Computed values

At the rSCAN level, Al2PAs(11-20) surface (space group #160) (d_slab = 11.8 Å) (remark: doubtful: it includes the strain energy of another functional's geometry) shows a surface energy of 0.93 J/m². According to r2SCAN, NbTiO4(100) surface (space group #65) (d_slab = 10.0 Å) (remark: doubtful: it includes the strain energy of another functional's geometry) has a surface energy of 1.03 J/m². According to PBE, HfSi(11-20) surface (space group #194) (d_slab = 5.6 Å) has a surface energy of 1.79 J/m². According to MACE-MPA-0+D3(BJ) (machine-learned potential), corundum-type In2O3(0001) surface (d_slab = 4.9 Å) has a surface energy of 1.45 J/m². According to SevenNet-l3i5 (machine-learned potential), YCaAsS(110) surface (space group #123) (d_slab = 11.4 Å) has a surface energy of 0.53 J/m². According to MACE-MPA-0+D3(BJ) (machine-learned potential), the (11-20) surface of ilmenite-type MgSnO3 (space group R-3) (7.9 Å film) has a surface energy of 1.83 J/m². According to MACE-MPA-0+D3(BJ) (machine-learned potential), the (001) facet of TiO2(B) (space group #12) (d_slab = 6.3 Å) has a surface energy of 0.64 J/m². In experiments on TiO2 (rutile, P42/mnm), the mean surface energy is 2.2 J/m² (surface enthalpy). According to r2SCAN, the (010) surface of Fe6Co5Ni (space group Cmmm) (17.8 Å film) has a surface energy of 2.56 J/m². According to PBE, the (100) surface of Ru3Pt (space group Imm2) (8.1 Å film) (remark: doubtful: it includes the strain energy of another functional's geometry) has a surface energy of 2.96 J/m². According to PET-OMAD-S (machine-learned potential), PtBaGe(001) surface (space group #198) (d_slab = 10.3 Å) has a surface energy of 0.88 J/m². According to PBE, the (0001) surface of alpha-quartz SiO2 (space group P3221) (11.0 Å film) has a surface energy of 2.17 J/m². In experiments on SiO2 (quartz, P3121), the mean surface energy is 0.78 J/m² (powder). At the SCAN level, AlInSb2(11-20) surface (space group #156) (d_slab = 8.9 Å) (remark: doubtful: it includes the strain energy of another functional's geometry) shows a surface energy of 0.47 J/m². According to PBE+D3, Al2CuAg(110) surface (space group #99) (d_slab = 5.9 Å) (remark: doubtful: it includes the strain energy of another functional's geometry) has a surface energy of 1.48 J/m². At the PBEsol level, HfN(10-10) surface (space group #194) (d_slab = 10.8 Å) shows a surface energy of 2.47 J/m². At the MACE-MPA-0 (machine-learned potential) level, the (010) surface of InAlBi2 (space group Amm2) (9.1 Å film) shows a surface energy of 0.27 J/m². At the r2SCAN level, NiAs-type BiNi(11-20) surface (d_slab = 10.3 Å) shows a surface energy of 0.82 J/m². At the r2SCAN level, B1 LiCl(110) surface (d_slab = 7.2 Å) shows a surface energy of 0.38 J/m². At the LDA level, the (001) surface of rock-salt NbC (space group Fm-3m) (11.2 Å film) (remark: doubtful: it includes the strain energy of another functional's geometry) shows a surface energy of 1.88 J/m². Measurements on NbC (Fm-3m) find a mean surface energy of 2.35 J/m². At the PBE level, B19 IrMo(110) surface (space group #51) (d_slab = 4.7 Å) shows a surface energy of 2.98 J/m². At the PET-OMat-S (machine-learned potential) level, Hg5S3Se2(11-20) surface (space group #160) (d_slab = 8.5 Å) shows a surface energy of 0.10 J/m². According to r2SCAN, Al5PAs3Sb(11-20) surface (space group #160) (d_slab = 4.0 Å) has a surface energy of 0.62 J/m². At the MACE-MPA-0 (machine-learned potential) level, AlCuAg(11-20) surface (space group #156) (d_slab = 5.6 Å) shows a surface energy of 0.95 J/m². At the PBEsol level, InBP2(11-20) surface (space group #160) (d_slab = 5.4 Å) shows a surface energy of 0.20 J/m². According to PET-OMat-S (machine-learned potential), θ-Ga2Cu(001) surface (space group #123) (d_slab = 17.3 Å) has a surface energy of 0.77 J/m².